Simulation summary

tetragonal Mg2GeSiP4 in No. 82
functional: r2SCAN meta-GGA
lattice contribution to the thermal conductivity along a at 300 K (Boltzmann transport, r2SCAN functional): 21.47 W/m-K
lattice contribution to the thermal conductivity along b at 300 K (Boltzmann transport, r2SCAN meta-GGA): 21.47 W/m-K
c-axis lattice thermal conductivity at 300 K from the Boltzmann transport equation with r2SCAN: 22.00 W/m-K
phonon mean-free-path at a normalised accumulated thermal conductivity of 0.5 at 300 K (Peierls–Boltzmann equation, r²SCAN): 178.4 nm
κ_L (avg., isotopically pure, 300 K, r2SCAN-BTE): 22.55 W/m-K
four-phonon contribution to the total scattering rate of heat-carrying phonons at 300 K (BTE, r2SCAN): 6.1 %

tetragonal AgMg2GaTe4 in No. 121
functional: r2SCAN+rVV10
lattice contribution to the thermal conductivity along a at 300 K (Boltzmann transport, r2SCAN functional): 2.59 W/m-K
lattice contribution to the thermal conductivity along b at 300 K (Boltzmann transport, r2SCAN meta-GGA): 2.59 W/m-K
c-axis lattice thermal conductivity at 300 K from the Boltzmann transport equation with r2SCAN: 2.49 W/m-K
phonon mean-free-path at a normalised accumulated thermal conductivity of 0.5 at 300 K (Peierls–Boltzmann equation, r²SCAN): 74.9 nm
κ_L (avg., isotopically pure, 300 K, r2SCAN-BTE): 2.59 W/m-K
four-phonon contribution to the total scattering rate of heat-carrying phonons at 300 K (BTE, r2SCAN): 23.6 %